Computed values

Formula; Space group; System; Functional; Remark; Result
gas-phase reaction SiMe3(NHSiMe3) + HF → SiMe2F(NHSiMe3) + CH4; -; -; transition-state theory on ωB97M-V//PBE0-D3(BJ); "not checked against measurements; the barrier from the reactants' complex may be much higher"; "log10 of the rate per molecule in s⁻¹ at a co-reactant partial pressure of 100 Pa and 200 °C -11.4; log10 of the rate per molecule in s⁻¹ at a co-reactant partial pressure of 100 Pa and 300 °C -9.0; log10 of the rate per molecule in s⁻¹ at a co-reactant partial pressure of 100 Pa and 400 °C -7.4"
180° polarization domain wall on (31-40) in wurtzite-structure SiC; -; IDB* wall with one kink per 3.5 unit cells, moving by kink propagation, +2% biaxial strain in the basal plane; GGA-PBEsol; not checked against measurements; "domain wall formation energy per unit area 471.5 mJ/m²; domain-wall migration barrier per unit area 236.7 mJ/m²; polarization change across the domain wall 365.3 μC/cm2"
amorphous In-Ga-Zn-O (In:Ga:Zn = 1:3:6); -; O atom (neighbours Ga at 1.85 Å (which has 4 O), Ga at 1.96 Å (4 O), Zn at 2.05 Å (4 O), Zn at 2.13 Å (5 O)), sample 1, generated by quenching, no defect introduced, smeared by 1 eV, energy axis anchored to the peak position measured for ZnO; r2SCAN with half a core hole; "such values missed their lab check; a learned potential made the glass"; "oxygen K-edge photoabsorption onset (defined by σ reaching 0.25 Mb) 533.06 eV; O K-edge XAS centroid (528–548 eV) 539.02 eV; O K-edge XAS peak position (1st of 2 peaks) 536.0 eV; position of the 2nd of 2 oxygen K-edge absorption peaks 538.3 eV"
monoclinic gallium oxide; -; vacancy-hydrogen pair (V_Ga–H_i), charge -1, spin 1/2, on the Ga site with 4 O at a mean 1.84 Å, about Cs symmetry, nucleus: Ga with 6 O at 1.95 to 2.05 Å, part of the defect, 3.66 Å from the atom with the most spin; HSE; the isotropic part lacks core polarization; "⁶⁹Ga isotropic hyperfine coupling -1.71 MHz; Ga-69 dipolar hyperfine constant A_dip (A∥ = A_iso + 2A_dip) 0.39 MHz"
Ru(0001), with a full layer of H in fcc hollows versus methylated amorphous SiO2 (a model of SiOCH), with 2.8 Si-CH3 and 1.4 OH per nm²; -; "initial uptake of bis(ethylcyclopentadienyl)ruthenium after the inhibitor (dimethylamino)trimethylsilane (100 Pa; a layer with a one-molecule gap in each cell wherever it stays, which leaves SiOCH with none), precursor partial pressure 10 Pa"; transition-state theory on rev-vdW-DF2//r2SCAN+rVV10 (no better than guessing on published processes); "this method missed its lab check on sticking probabilities; first steps on ideal surfaces, not a film's selectivity; one patch of a glass that a learned potential made; the limits are for a further step that takes 1 s or no time; the slab may have a lower form; this approach missed its lab check on selectivity; uptake on H-covered Ru may be too high; uptake on SiOCH may be too high"; "lower limit of log10 of the uptake rate on H-covered Ru over that on SiOCH (150 °C) 4.0; upper limit of log10 of the uptake rate on H-covered Ru over that on SiOCH (150 °C) 7.0"
monoclinic Ga2O3 (β phase, C2/m) with a substitutional Hf density of 6.3×10²⁰/cm³ (1.67% of the Ga lattice sites); -; r2SCAN cell dimensions of the dopant-free crystal, periodic neutral dopants on 6-coordinate sites with O ligands, spin-orbit effects excluded; LAK on r2SCAN geometries; the same calculation in HSE06 missed its lab check; "Moss–Burstein shift from rigid-band filling of the pure host to the same electron concentration 0.828 eV; optical effective mass m*_opt from rigidly filling the undoped host's conduction band with as many electrons 0.393 m₀; unscreened intraband plasma energy ħω_p of the dopant-free host with the Fermi level rigidly shifted to the same electron density 1.49 eV"
amorphous InGaO_x (In/Ga = 1/5); -; Ga atom (bonded to 5 O at 1.82 to 2.13 Å), pristine, quenched model 1; HSE06 on r2SCAN geometries; "such values missed their lab check; a learned potential made the glass"; C_Q (e²qQ/h) of ⁷¹Ga 13.9 MHz
ditantalum nitride; P-31m; fluorine interstitial defect (F_i), F at its preferred site, with 4 Ta and 3 N in its coordination shell; r²SCAN; -; "minimum F-Ta distance 2.04 Å; minimum F-N distance 2.24 Å; distance from F to the nearest ideal Ta lattice site 1.57 Å"